First-principles data

PBEsol gives IrPS [P2_13, No. 198] (remark: without LO-TO splitting) a highest zone-center phonon frequency of 469 cm⁻¹. r2SCAN predicts that CTi2 [Cmcm, No. 63] has a calculated band gap of 0.0 eV. SOGGA predicts that AlBGa2N4 [P-42m, No. 111] ((001) in-plane biaxial strain of -0.75%) has an energy relative to the unstrained cell of 1.233 meV/atom and a mean in-plane stress, positive in tension of -2.669 GPa. r2SCAN predicts that Mo3Nb5 [P4/mmm, No. 123] ((100) in-plane biaxial strain of -2%) (remark: without LO-TO splitting) has a highest zone-center phonon frequency of 262 cm⁻¹. r2SCAN predicts that Au2In2Te3Se [P1] has a density of 7.221 g/cm³, a mean distance to the nearest neighbour of 2.642 Å, a lattice constant a of 4.531 Å, a lattice constant b of 7.369 Å, a lattice constant c of 7.654 Å and a mean distance from Te to its 3 nearest neighbours of 2.738 Å. rSCAN predicts that C4Si2Ti3V3 [P3m1, No. 156] (remark: doubtful: it includes the strain energy of another functional's geometry) has a formation energy of -0.8 eV per atom. r2SCAN gives IrNiSi4 [P4/mmm] a density of 7.128 g/cm³, a mean distance to the nearest neighbour of 2.367 Å, a lattice constant a of 3.915 Å, a lattice constant c of 5.522 Å and a mean distance from the Si site to its 10 nearest neighbours of 2.618 Å. SCAN predicts that BiGeV [I4mm, No. 107] has a volume of 19 Å³ per atom. r2SCAN gives Mg3RuTi2 [P4/mmm, No. 123] a density of 4.040 g/cm³, a mean distance to the nearest neighbour of 2.846 Å, a lattice constant a of 3.103 Å, a lattice constant c of 11.51 Å and a mean distance from the Ti site to its 13 nearest neighbours of 2.925 Å. PET-OMAD-S (machine-learned potential) predicts that La2Ru2GeSi [P4mm] (at 6 GPa) has a volume of 20 Å³ per atom. B1WC predicts that In3Al2AsSb4 [R3m] (-1% biaxial strain in the (0001) plane) has a calculated smallest direct gap of 0.382 eV. HSE06 gives Cl6HgSn [R-3, No. 148] (remark: without LO-TO splitting) a highest zone-center phonon frequency of 313 cm⁻¹. r2SCAN predicts that CdGeK2Se4 [I-4, No. 82] has a formation energy of -0.9 eV per atom. LDA predicts that Cd2HgMgTe4 [P-42m, No. 111] has a lowest optical phonon at the zone centre (negative if imaginary) of 25.39 cm⁻¹. r2SCAN gives Ba3I2N4Sr [P1, No. 1] a volume of 26 Å³ per atom. optB88-vdW gives N4V3Zr3 [R32, No. 155] a density of states within about 0.2 eV of the Fermi level of 0.617 states/eV per atom. HSEsol predicts that AlGaMn4 [Cmmm, No. 65] (remark: without LO-TO splitting) has a highest zone-center phonon frequency of 396 cm⁻¹. BEEF-vdW predicts that GaRhRuZr [F-43m, No. 216] has a density of states within about 0.2 eV of the Fermi level of 0.109 states/eV per atom, a shear modulus (Hill average) of 87.00 GPa, a Young's modulus (Hill average) of 225.3 GPa, an elastic constant C11 of 295.8 GPa, an elastic constant C12 of 126.4 GPa and an elastic constant C44 of 88.57 GPa. PBEsol gives Al2N6Sc3Y [P-3m1, No. 164] (remark: without LO-TO splitting) a highest zone-center phonon frequency of 700 cm⁻¹. HSE06 gives wurtzite CdSe [P6_3mc, No. 186] a calculated band gap of 1.6 eV. In experiments on it, the band gap is 1.74 eV (α, 298 K). HSE06 predicts that AuBiOTe [Cmme, No. 67] (P = 3 GPa) (remark: without LO-TO splitting) has a highest zone-center phonon frequency of 390 cm⁻¹. TM gives AgAlHgTe3 [Cm, No. 8] (remark: doubtful) a hole mass (harmonic mean over directions) of 0.148 m_e. PBEsol gives Cu3Ni2Zn [P6/mmm, No. 191] (using the MgNi2Cu3 cell parameters) a density of states within about 0.2 eV of the Fermi level of 0.521 states/eV per atom and a largest spin moment on one atom of 0.000 μB. PET-OMAD-S (machine-learned potential) predicts that In4NPSb2 [R3m, No. 160] (remark: without LO-TO splitting) has a highest zone-center phonon frequency of 499 cm⁻¹.